Simulation summary

HSE06 predicts that the V<sub>In</sub><sup>0</sup> defect (site 4 of 4) in In<sub>8</sub>Cu<sub>4</sub>Ca in C2/m (26-atom supercell, elemental reference states) (remark: doubtful: it includes the strain energy of another functional's geometry) has an E<sub>form</sub> of -0.06 eV.
r2SCAN gives the V<sub>Te</sub><sup>0</sup> defect (site 3 of 6) in Cd<sub>7</sub>STe<sub>6</sub> in R3m (42-atom supercell, elemental reference states) an E<sub>form</sub> of 2.74 eV.
PET-OMAD-S (machine-learned potential) predicts that the C<sub>i</sub><sup>0</sup> defect in Pd<sub>5</sub>La<sub>2</sub>P<sub>2</sub> in P4/mmm (36-atom supercell, elemental reference states) has an E<sub>form</sub> of 1.46 eV.
LDA predicts that the Ga<sub>In</sub><sup>0</sup> defect in ordered In<sub>0.25</sub>Ga<sub>0.25</sub>Al<sub>0.5</sub>N in C2/m (32-atom supercell, elemental reference states) (remark: doubtful: it includes the strain energy of another functional's geometry) has an E<sub>form</sub> of -0.93 eV.
r2SCAN+SOC predicts that a neutral Li interstitial in InB4Sb5 in Cm (30-atom cell, from the pure elements) (remark: doubtful: it includes the strain energy of another functional's geometry) has an E<sub>form</sub> of 0.54 eV.
r2SCAN predicts that the Ge<sub>i</sub><sup>0</sup> defect in Rh<sub>6</sub>BaGe<sub>4</sub> in P-6m2 (33-atom supercell, elemental reference states) has an E<sub>form</sub> of 3.32 eV.
mBEEF predicts that the V<sub>Hf</sub><sup>0</sup> defect in ZnIr<sub>2</sub>Hf in Fm-3m (32-atom supercell, elemental reference states) (remark: doubtful: it includes the strain energy of another functional's geometry) has an E<sub>form</sub> of 5.99 eV.
PBEsol gives a neutral In vacancy (5-fold site) in a sheet of In2SSeTe (35-atom cell, from the pure elements) (remark: doubtful: the cells may differ in a second way, such as a distortion that only some of them made, so their differences needn't come from the stated change) an E<sub>form</sub> of 0.04 eV.
r2SCAN gives the Li<sub>i</sub><sup>0</sup> defect in ordered Rb<sub>0.5</sub>Li<sub>0.5</sub>Br in Immm (40-atom supercell, elemental reference states) (remark: doubtful) an E<sub>form</sub> of 1.43 eV.
PET-MAD-S 1.6 (machine-learned potential) predicts that the H<sub>i</sub><sup>0</sup> defect in GaZn<sub>3</sub>Au<sub>4</sub>Ba<sub>2</sub> in P-4m2 (30-atom supercell, elemental reference states) has an E<sub>form</sub> of 0.27 eV.
LDA predicts that a neutral Ge-on-Sn antisite (4-fold site) in Sn3Ge2SiN8 in Cm (28-atom cell, from the pure elements) (remark: doubtful: it includes the strain energy of another functional's geometry) has an E<sub>form</sub> of -0.13 eV.
PBEsol predicts that the O<sub>i</sub><sup>0</sup> defect in SrBaGeO<sub>4</sub> in P2<sub>1</sub>/m (28-atom supercell, elemental reference states) has an E<sub>form</sub> of 0.68 eV.
r2SCAN+SOC gives the V<sub>Ru</sub><sup>0</sup> defect (next to 1 Al and 7 Ti) in AlRu<sub>6</sub>Ti<sub>5</sub> in Immm (24-atom supercell, elemental reference states) (remark: doubtful: it includes the strain energy of another functional's geometry) an E<sub>form</sub> of 3.26 eV.
r2SCAN predicts that the V<sub>F</sub><sup>0</sup> defect (2-fold site) in GaNi<sub>2</sub>AgF<sub>8</sub> in Cmmm (24-atom supercell, elemental reference states) has an E<sub>form</sub> of 4.37 eV.
LDA gives a neutral P interstitial in Mo2P3 in P-6m2 (35-atom cell, P-rich) (remark: doubtful: it includes the strain energy of another functional's geometry) an E<sub>form</sub> of 3.94 eV.
HSE06 predicts that the Br<sub>i</sub><sup>0</sup> defect in RuBr<sub>3</sub> (ruthenium(III) bromide) in P6<sub>3</sub>/mcm (24-site supercell, μ_Ru at the Ru-rich limit) (remark: doubtful: it includes the strain energy of another functional's geometry) has an E<sub>form</sub> of 2.39 eV.